Simulation summary

Formula & Symmetry & Case & Functional & Result \\
\hline
LaAu2In2 & I4/mmm & (001) surface, ending in Au over La & DFT-r2SCAN & work function Φ 4.03 eV \\
AlInAg$_{2}$Te$_{4}$ & I-4, No. 82 & V$_{Al}$, under the most favorable growth conditions for the defect & r2SCAN+rVV10 with HSE06 band edges & formation energy at the VBM for charge state -3 3.98 eV \\
InBiSe$_{3}$ & Pnma, No. 62 & - & r2SCAN+rVV10 & ΔH$_{f}$ -0.56 eV atom⁻¹ \\
zinc-blende GaAs & F-43m & interstitial N & r2SCAN with HSE06 band edges & number of unpaired electrons in the +1 charge state 0.00; number of unpaired electrons in the 0 charge state 1; number of unpaired electrons in the -1 charge state 0.00 \\
V$_{4}$Bi$_{6}$CaO$_{20}$ & P-1, No. 2 & N$_{O}$, 2i site at (0.06, 0.81, 0.42) & r2SCAN with HSE06 band edges & spectral width of the emission at room temperature (e⁻ capture, initial q = 0) 0.66 eV \\
In2SeS2 & I41md & (100) surface, ending in half a plane of S over In & r2SCAN+rVV10 & calculated surface bandgap E$_{g}$ 1.79 eV \\
C & Fd-3m, No. 227 & (C$_{i}$–C$_{i}$) defect complex & DFT-HSE06 & total magnetization for charge state q = +1 1 Bohr magnetons; total magnetization for charge state q = 0 0 Bohr magnetons; total magnetization for charge state q = -1 1 Bohr magnetons \\
CdCu$_{2}$SiTeSe$_{3}$ & Cm, No. 8 & (110) face, top layer half a layer of Te, then Cu, from the bulk band edges & DFT-HSE06 & valence band maximum below the vacuum level 5.98 eV \\